Simulation summary

DFT-r2SCAN run on InGaZnO4 (amorphous, quench rate = 270 K/ps), Zn atom (bonded to 4 O; 3.68 Å from the defect) at an O vacancy (charge 0; the missing O was bonded to 1 In, 1 Ga and 1 Zn; nearest metals Ga at 1.6 Å, In at 2.4 Å, Zn at 2.5 Å, Zn at 2.8 Å and In at 3.0 Å) (remark: not checked against measurements; a learned potential made the glass; it may ionize in a larger cell; with the core hole its sign may differ) finished: initial-state contribution to the Zn 1s binding energy shift from the average over Zn atoms in the defect-free film = -0.01 eV, initial-state chemical shift of the Zn 1s XPS binding energy from the same atom's defect-free value = 0.06 eV
DFT-r2SCAN run on amorphous In-Zn oxide (In:Zn = 1:3), Zn atom (bonded to 4 O; 3.99 Å from the defect) at an O vacancy holding two H (charge 0; as two H on metals; the missing O was bonded to 1 In and 3 Zn; nearest metals Zn at 2.1 Å, Zn at 2.1 Å, Zn at 2.3 Å, In at 2.3 Å and Zn at 3.2 Å) (remark: not checked against measurements; a learned potential made the glass; with the core hole its sign may differ) finished: initial-state contribution to the Zn 1s binding energy shift from the average over Zn atoms in the defect-free film = 0.06 eV, initial-state chemical shift of the Zn 1s XPS binding energy from the same atom's defect-free value = 0.01 eV
DFT-r2SCAN run on amorphous phase of In-Ga-Zn-O with 2:1:2 cation stoichiometry, Zn atom (bonded to 4 O; 2.99 Å from the defect) at an O vacancy holding one H (charge -1; as H on metal; the missing O was bonded to 2 In and 2 Zn; nearest metals In at 2.2 Å, In at 2.2 Å, Zn at 2.5 Å, Zn at 2.9 Å and Zn at 3.0 Å) (remark: not checked against measurements; a learned potential made the glass; it may ionize in a larger cell; metals trap two of the electrons, and in HSE06 such forms are almost never as stable as charge +1; includes a lasting rearrangement of the glass; without the cell's charged background, about 0.2 eV higher per unit of positive charge; with the core hole its sign may differ) finished: initial-state contribution to the Zn 1s binding energy shift from the average over Zn atoms in the defect-free film = 0.21 eV, initial-state chemical shift of the Zn 1s XPS binding energy from the same atom's defect-free value = 0.36 eV
DFT-r2SCAN run on amorphous phase of In-Ga-Zn-O with 1:1:2 cation stoichiometry, Zn atom (bonded to 4 O; 3.92 Å from the defect) at an O vacancy holding one H (charge +1; as H on metal; the missing O was bonded to 1 In, 1 Ga and 1 Zn; nearest metals Ga at 1.6 Å, In at 2.1 Å, Zn at 2.4 Å, Zn at 3.2 Å and Zn at 3.3 Å) (remark: not checked against measurements; a learned potential made the glass; without the cell's charged background, about 0.2 eV higher per unit of positive charge; with the core hole its sign may differ) finished: initial-state contribution to the Zn 1s binding energy shift from the average over Zn atoms in the defect-free film = 0.02 eV, initial-state chemical shift of the Zn 1s XPS binding energy from the same atom's defect-free value = 0.06 eV